formula & method & remark & thermochemical onset at 0 K [eV] \\
\hline
the gas-phase dissociative electron attachment e⁻ + VO(OMe)3 → V(OMe)3 + O⁻ & r²SCAN-D4//ωB97X-D3(BJ) & not checked against measurements & 5.32 \\
electron-induced loss of a singly charged hydrogen cation from gas-phase InH(NH₂) leaving neutral In(NH₂) and 2 free electrons & r²SCAN-D4//ωB97X-D3(BJ) & not checked against measurements & 14.79 \\